Simulation summary

1. GeTi2O6 in C2, on the lattice of HfTi2O6: HSE06 calculated minimum direct band gap 4.873 eV